First-principles data

Compound  Space group  System  Functional  Remark  Result
BaCa2PAs  P4mm  -  DFT-HSE06  -  volume 36.4 Å³/atom
SbRh3  Pm-3m  +2.4% biaxial strain in the (001) plane, other dimensions held  HISS  without LO-TO splitting  top optical phonon 235 cm-1
TaRuIrAl  Pmmm  -  MACE-MPA-0 (machine-learned potential)  -  bulk modulus 280 GPa
Al₄As₄InSb  Imm2  -  DFT-r2SCAN  -  hole mass (harmonic mean over directions) 0.241 m_e